DFT results

compound; space group; functional; result; expt.
CaY2Se4; Fd-3m; DFT (PBEsol); me* 0.47 m0; -
Ti2PbSrO6; I-42m; DFT (PBE); average volume per atom 12 Å^3/atom; -
MgS; P63mc; DFT (PBE); "density 2.030 g/cc; mean NN distance 2.463 Å; lattice parameter a 4.037 Å; lattice parameter c 13.07 Å; average Mg-site bond length (4 nearest neighbors) 2.465 Å"; MgS (cubic, Fm-3m): density = 2.68 g/cm³ (298 K)
ordered Mg0.5Hg0.5S; R3m; DFT (PBE); lowest q = 0 optical phonon frequency ν_opt (minus sign if imaginary) 46.14 cm^-1; -